Compound  Space group  System  Method  Remark  Formation energy E_f [eV]
ordered Mg₀.₂Zn₀.₈  C2/m  neutral antisite zinc on the magnesium sublattice, Zn-rich limit, 30-atom supercell  PBEsol  -  0.2
AgAsO₃  R-3  neutral arsenic interstitial, relative to the pure elements, supercell of 30 atoms  r2SCAN  -  3.2
CdZn3S2Te2  Pm  neutral Cd interstitial, 32-atom cell, from the pure elements  GAM  doubtful: it includes the strain energy of another functional's geometry  3.3
In₅AgCa₂  I4/mmm  neutral antisite indium on the silver sublattice, relative to the pure elements, supercell of 32 atoms  r2SCAN  -  -0.5
Al₂ZnNi₅  Cmmm  neutral nickel vacancy (site 3 of 3), relative to the pure elements, supercell of 32 atoms  r2SCAN+rVV10  -  1.6
alpha-cristobalite GeO2  P41212  neutral Ge vacancy, 24-atom cell, O-rich  revTPSS  doubtful: it includes the strain energy of another functional's geometry  6.2
Sn₂Pt₉Sb  P4/mmm  neutral tin interstitial, relative to the pure elements, supercell of 24 atoms  PBEsol  -  8.3
Pt₂SnS₄Se₂  P3m1  neutral sulfur vacancy (site 3 of 4), relative to the pure elements, supercell of 36 atoms  mBEEF  doubtful: it includes the strain energy of another functional's geometry  1.5